Simulation summary

crystal; symmetry; theory; remark; heat of formation [eV per atom]
Sr4ZnAl; P4/mmm; HSE06 hybrid DFT; doubtful: it includes the strain energy of another functional's geometry; -0.09